[PW91] Sr2HfZrO6 (P4/mmm): average volume per atom = 14.4 Å³ per atom
[hybrid DFT (HSE06)] kesterite-type Cu₂ZnGeTe₄, -0.8% biaxial strain in the (001) plane: theoretical bandgap energy = 0.53 eV
[DFT-PBEsol] Si₂CGe (Pm, #6), -0.75% biaxial strain in the (001) plane: theoretical bandgap energy = 0.00 eV
[DFT-PBEsol] Li₅ZrNAs₂ (P4/mmm, #123): elastic constant C33 = 212.7 GPa, elastic constant C44 = 38.22 GPa, Poisson's ratio (Hill) = 0.215, longitudinal wave speed c_L in a polycrystal = 5.978 km s⁻¹, aggregate shear-wave velocity V_S = 3.602 km s⁻¹, Debye temperature Θ_D from the average sound velocity = 481.8 K
[rev-vdW-DF2] SbTaSe₄ (P-6m2, #187), -3% biaxial strain in the (0001) plane, other dimensions held: density of states within about 0.2 eV of the Fermi energy = 0.659 states/eV per atom, strain energy per atom = 22.40 meV per atom, avg. in-plane stress (+ = tension) = -5.013 GPa
[DFT-PBEsol] LaLuAl2O6 (I-42m), -1% biaxial strain in the (001) plane: a-axis length = 5.178 Å, c = 7.560 Å, mass per unit volume = 7.601 g/cm³, mean nearest-neighbor separation = 1.980 Å, shortest center-to-vertex distance in the Lu coordination polyhedron = 2.255 Å, largest Lu–ligand distance in the first coordination shell = 2.255 Å
[DFT-PBEsol] ZrTi2N3 (P-3m1), at 7.5 GPa: a-axis length = 3.034 Å, c = 7.434 Å, mass per unit volume = 6.418 g/cm³, mean nearest-neighbor separation = 2.126 Å, shortest center-to-vertex distance in the Zr coordination polyhedron = 2.224 Å, largest Zr–ligand distance in the first coordination shell = 2.224 Å
[DFT-PBE] Hg2AgF3 (P-3m1): density of states within about 0.2 eV of the Fermi energy = 0.263 states/eV per atom
[MACE-MPA-0 (machine-learned potential)] FeMo (Pm-3m, #221): average volume per atom = 13.4 Å³ per atom
[DFT-PBEsol] W₃Mo₅N₈ (Cm, #8), -2% biaxial strain in the (001) plane: average volume per atom = 9.6 Å³ per atom
[DFT-PBE] Sr₂HfTaO₆ (P4/mmm, #123): mass per unit volume = 7.589 g/cm³, mean nearest-neighbor separation = 2.206 Å, a-axis length = 5.800 Å, c = 4.102 Å, average Ta-site bond length (6 nearest neighbors) = 2.032 Å
[WC] WTiC (R3m, #160): density of states within about 0.2 eV of the Fermi energy = 0.691 states/eV per atom, mean Fermi velocity ⟨v_F⟩ = 2.683 10⁵ m/s
[DFT (LDA)] Cd3ZnS4 (P3m1) (remark: doubtful: it includes the strain energy of another functional's geometry): formation energy = -0.71 eV/atom
[r²SCAN+D3(BJ)] Mo₂SSe₂Te (P2₁/m, #11): hole conductivity effective mass (directional harmonic mean) = 1.113 m_0
[DFT-PBEsol] CdHgSSe (P3m1), -3% biaxial strain in the (0001) plane: average volume per atom = 26.0 Å³ per atom
[PET-MAD-S 1.6 (machine-learned potential)] HfTaAl₂ (P3m1, #156): average volume per atom = 18.0 Å³ per atom
[MACE-MPA-0 (machine-learned potential)] PtNi3Si4 (Pm), +1% biaxial strain in the (001) plane, other dimensions held: strain energy per atom = 2.972 meV per atom, avg. in-plane stress (+ = tension) = 3.578 GPa
[DFT-PBE] Cd5Hg3S7Se (R3m): formation energy = -0.45 eV/atom
[DFT (r2SCAN)] InGa₂Sb₂As (Cm, #8): average volume per atom = 28.7 Å³ per atom
[DFT-PBE] CaCdAsBr (Pmm2, #25) (remark: without LO-TO splitting): top zone-centre optical mode = 235 cm-1
[PET-OMAD-S (machine-learned potential)] Hf3NbO8 (Pmm2): average volume per atom = 10.7 Å³ per atom
[DFT-PBEsol] B1-MoN (Fm-3m, #225): electronic density of states at the Fermi level N(E_F) = 0.835 states/eV per atom, mean Fermi velocity ⟨v_F⟩ = 6.200 10⁵ m/s
[GW (G0W0@PBE)] wurtzite AlN (P6₃mc, #186): theoretical minimum vertical band gap = 5.654 eV [measured: band gap = 6.2 eV (2H, direct)]
[PBE+D3(BJ)] Cd₂SeTe (P3m1, #156), +2.4% biaxial strain in the (0001) plane: average volume per atom = 32.6 Å³ per atom